First-principles data

Task: estimate the HSE06 hybrid DFT result for the (100) surface of VO in P4/nmm (4.2 Å film) (remark: doubtful: it includes the strain energy of another functional's geometry).
Answer: surface energy σ 1.12 J/m^2

Task: estimate the HSE06 hybrid DFT result for a (11-20)-oriented PtAu3 surface in R-3m (4.3 Å film) (remark: doubtful).
Answer: density of states within about 0.2 eV of the Fermi energy 0.487 states/eV per atom

Q: What does r2SCAN meta-GGA give for La2PdAu3Ge4 in P-4m2?
A: The unit-cell parameter a is 4.459 Å and the lattice constant c is 10.41 Å.

Task: estimate the PET-OMat-S (machine-learned potential) result for a (001)-oriented Mg2La8In surface in C2/m (15.2 Å film).
Answer: surface energy σ 0.78 J/m^2

Task: estimate the HSE06 hybrid DFT result for a (11-20)-oriented MgPbSe2 surface in R3m (8.0 Å film).
Answer: nearest-neighbor distance averaged over all atoms 2.679 Å, height difference between the highest and lowest nuclei in the film 7.619 Å and minimum distance between any two atoms 2.537 Å

Q: What does r²SCAN+SOC give for the point defect Va_Zr^{0} in Zr3RhGa5 in P31m (27-atom cell)?
A: The density of states within about 0.4 eV of the Fermi energy is 0.326 states/eV per atom.

Task: estimate the r2SCAN meta-GGA result for the point defect Si_Al (site 4 of 4) in InAl2PAs2 in P3m1 (1 in 16) (remark: doubtful: the moment doesn't fit the electron count, so bands are partly filled on this k-mesh).
Answer: total magnetic moment per cell 0.556 μ_B and largest local magnetic moment (spin contribution) 0.103 μ_B

Task: estimate the r2SCAN meta-GGA result for a (10-11)-oriented HfTi6Sn4 surface in R-3m (4.8 Å film).
Answer: calculated band-gap energy 0.00 eV

Q: What does r²SCAN+D3(BJ)-ATM give for a (010)-oriented MgSc5Se6 surface in C2/m (11.5 Å film)?
A: The work function φ is 3.04 eV.

Task: estimate the r2SCAN meta-GGA result for a (010)-oriented Sc2NiAs surface in Amm2 (5.5 Å film).
Answer: work function φ 3.88 eV

Q: What does HSE06 hybrid DFT give for a neutral Ga-on-As antisite (site 3 of 3) in Ga6AlAs7 in R3 (42-atom cell, from the pure elements) (remark: doubtful: it includes the strain energy of another functional's geometry)?
A: The E_form is 3.16 eV.

Task: estimate the HSE06 hybrid DFT result for a (100)-oriented AgGa2AsSe2 surface in I-4m2 (8.0 Å film).
Answer: electron affinity 4.38 eV